{"compound": "w-BN", "space_group": "P63mc", "system": "at 300 K", "method": "r²SCAN", "upper cut-off frequency enclosing 50% of the integrated spectral thermal conductivity κ(ω) for 100 nm grains [cm^-1]": 512, "upper cut-off frequency enclosing 90% of the integrated spectral thermal conductivity κ(ω) for 100 nm grains [cm^-1]": 755}
{"compound": "Bi2OSe2", "space_group": "Ibam", "method": "r2SCAN+rVV10", "remark": "has imaginary modes; without LO-TO splitting", "top zone-centre optical mode [cm^-1]": 412}
{"compound": "CuGaTe2", "space_group": "R3m", "system": "electron transport", "method": "r2SCAN + spin-orbit coupling", "remark": "The undoped crystal's own electrons and holes change the coefficient by 10 μV/K or more up to 10²⁰ per cm³ at 300 K, up to 10²⁰ at 600 K and up to 10²¹ at 900 K, and the second set's often at heavier doping and lower temperature too. Those values hang on the overlap, and on giving electrons and holes the same relaxation time. r2SCAN can close a real gap. HSE06 gives these bands no gap", "600 K Seebeck coefficient when doped to 1e+18 carriers per cubic centimeter [μV/K]": -38, "600 K Seebeck coefficient when doped to 1e+19 carriers per cubic centimeter [μV/K]": -39, "600 K Seebeck coefficient when doped to 1e+20 carriers per cubic centimeter [μV/K]": -46, "600 K Seebeck coefficient when doped to 1e+21 carriers per cubic centimeter [μV/K]": -58}
{"compound": "TiFeRhAl", "space_group": "F-43m", "system": "at 300 K", "method": "r²SCAN", "median phonon mean free path for heat conduction [nm]": 49, "κ-weighted median phonon speed [km/s]": 3.5, "median lifetime of heat-carrying phonons [ps]": 17}
{"compound": "TaON", "space_group": "I41md", "system": "holes", "method": "HSE06 + spin-orbit coupling", "300 K Seebeck coefficient when doped to 1e+18 carriers per cubic centimeter [μV/K]": 495, "300 K Seebeck coefficient when doped to 1e+19 carriers per cubic centimeter [μV/K]": 299, "300 K Seebeck coefficient when doped to 1e+20 carriers per cubic centimeter [μV/K]": 124, "300 K Seebeck coefficient when doped to 1e+21 carriers per cubic centimeter [μV/K]": 35}
{"compound": "zircon-type ErVO4", "system": "mobile holes (h⁺)", "method": "HSE", "maximum S²σ/τ at 300 K [×10¹⁰ W/(m K² s)]": 14, "maximum S²σ/τ at 600 K [×10¹⁰ W/(m K² s)]": 39, "maximum S²σ/τ at 900 K [×10¹⁰ W/(m K² s)]": 56}
{"compound": "SrSn(PO4)2", "space_group": "C2/m", "method": "r²SCAN", "remark": "has imaginary modes", "high-frequency dielectric constant": 2.77, "index of refraction": 1.66, "refractive index anisotropy (Δn)": 0.026, "below-gap reflectance": 0.062, "electronic polarisability [Å³ per formula unit]": 14.2, "highest LO frequency of the IR-active modes [cm^-1]": 1214}
{"compound": "Ca5(BO3)3F", "space_group": "Cm", "system": "holes", "method": "r2SCAN + spin-orbit coupling", "maximum S²σ/τ at 300 K [×10¹⁰ W/(m K² s)]": 11, "maximum S²σ/τ at 600 K [×10¹⁰ W/(m K² s)]": 13, "maximum S²σ/τ at 900 K [×10¹⁰ W/(m K² s)]": 12}